Simulation summary

HSE06-D3(BJ)//r²SCAN+rVV10 predicts that the reaction HfCl3* + F* → Hf vacancy + HfFCl3(g) at a top Hf atom (originally bonded to 5 F and 1 O) on amorphous HfO2 with 6.7 F per nm² (1.19 nm² cell) (remark: not checked against measurements; a state may be metastable; one patch of a glass that a learned potential made; the surface is metastable, as it has a lower form) has a desorption energy of the etch product of 4.05 eV.

rev-vdW-DF2//r²SCAN+rVV10 gives the reaction Al(hfac)2* + F* → Al vacancy + AlF(hfac)2(g) at a top Al atom (originally bonded to 5 F) on five-coordinate site of α-AlF3(01-12) (1.92 nm² cell) (remark: not checked against measurements; a state may be metastable) a desorption energy of the etch product of 3.57 eV.

r²SCAN+rVV10 gives the reaction Hf(hfac)* + 3 F* → Hf vacancy + HfF3(hfac)(g) at a top Hf atom (originally bonded to 6 F) on HfF4 (amorphous) (1.39 nm² cell) (remark: not checked against measurements; one site of one small amorphous model) a desorption energy of the etch product of 3.50 eV.

rev-vdW-DF2//r²SCAN+rVV10 predicts that the reaction Al(CH3)2* + F* → Al vacancy + AlF(CH3)2(g) at a top Al atom (originally bonded to 3 O and 3 F) on surface-fluorinated α-Al2O3(0001), 15.3 F nm⁻² (1.37 nm² cell) (remark: not checked against measurements) has a desorption energy of the etch product of 1.63 eV.

HSE06-D3(BJ)//r²SCAN+rVV10 predicts that the reaction Zn(PEt3)* + 2 F* → Zn vacancy + ZnF2(PEt3)(g) at a top Zn atom (originally bonded to 4 F and 1 O) on fluorinated wz-ZnO(10-10), 11.9 F nm⁻² (1.34 nm² cell) (remark: not checked against measurements; a state may be metastable; the surface is metastable, as it has a lower form) has a desorption energy of the etch product of 3.01 eV.

rev-vdW-DF2//r²SCAN+rVV10 gives the reaction Zr(NH2)3* + F* → Zr vacancy + ZrF(NH2)3(g) at a top Zr atom (originally bonded to 6 F) on (100)-oriented β-ZrF4 surface (1.54 nm² cell) (remark: not checked against measurements; a state may be metastable) a desorption energy of the etch product of 3.59 eV.

RPBE//r²SCAN+rVV10 gives the reaction HfI4* → Hf vacancy + HfI4(g) at a top Hf atom (originally bonded to 6 F) on (100) HfF4 (1.52 nm² cell) (remark: not checked against measurements) a desorption energy of the etch product of -1.13 eV.

HSE06-D3(BJ)//r²SCAN+rVV10 predicts that the reaction Ni(tfac)* + Cl* → Ni vacancy + NiCl(tfac)(g) (tfac = trifluoroacetylacetonate) at a top Ni atom (originally bonded to 5 Cl) on (10-14) NiCl2 (1.44 nm² cell) (remark: not checked against measurements) has a desorption energy of the etch product of 2.77 eV.

HSE06-D3(BJ)//r²SCAN+rVV10 predicts that the reaction Ga(OiPr)2* + F* → Ga vacancy + GaF(OiPr)2(g) at a top Ga atom (originally bonded to 3 F and 2 O) on fluorinated β-phase Ga2O3(010) with 11.6 F per square nanometre (1.37 nm² cell) (remark: not checked against measurements; a state may be metastable; the surface is metastable, as it has a lower form) has a desorption energy of the etch product of 5.31 eV.